Simulation summary

Crystal  System  Theory  Remark  Electronic energy of the doublet relative to the quartet [eV]
gaseous NbI3⁻  quartet, anion of: niobium triiodide  ωB97M-V//ωB97X-D3(BJ)  the doublet is spin-contaminated, so the true gap may differ much  0.57
gaseous Ti(OMe)  name: methoxotitanium  r²SCAN-D4//ωB97X-D3(BJ)  the doublet is spin-contaminated, so the true gap may differ much; a ground state's spin is unsure  0.20
gaseous CoI(CO)2⁺  quartet, cation of: dicarbonyliodocobalt  ωB97M-V//ωB97X-D3(BJ)  the doublet is spin-contaminated, so the true gap may differ much; a ground state's spin is unsure  0.12
gaseous NbCl2  name: niobium dichloride  ωB97M-V//ωB97X-D3(BJ)  the doublet is spin-contaminated, so the true gap may differ much  0.52
gaseous TaMe⁺  quartet, cation of: methyltantalum  r²SCAN-D4//ωB97X-D3(BJ)  the doublet is spin-contaminated, so the true gap may differ much  0.31
gaseous RhCl(OH)  name: chloro(hydroxo)rhodium  ωB97M-V//ωB97X-D3(BJ)  the doublet is spin-contaminated, so the true gap may differ much  0.36
gaseous FeOF2⁺  quartet, cation of: difluorooxoiron  ωB97M-V//ωB97X-D3(BJ)  the doublet is spin-contaminated, so the true gap may differ much; a ground state's spin is unsure; spin-contaminated  0.53
gaseous TaF(OH)  name: fluoro(hydroxo)tantalum  ωB97M-V//ωB97X-D3(BJ)  the doublet is spin-contaminated, so the true gap may differ much; a ground state's spin is unsure  -0.16
gaseous Rh(O)H⁺  quartet, cation of: hydridooxorhodium  B2GP-PLYP-D3(BJ)//ωB97X-D3(BJ)  the doublet is spin-contaminated, so the true gap may differ much  0.43
gaseous Ru(OMe)  name: methoxoruthenium  PBE0-D3(BJ)//ωB97X-D3(BJ)  the doublet is spin-contaminated, so the true gap may differ much  0.55
gaseous MoCl3(PMe3)2  name: trichlorobis(trimethylphosphine)molybdenum  r²SCAN-D4//ωB97X-D3(BJ)  -  0.26
gaseous TiI2⁻  quartet, anion of: titanium diiodide  r²SCAN-D4//ωB97X-D3(BJ)  a ground state's spin is unsure  0.43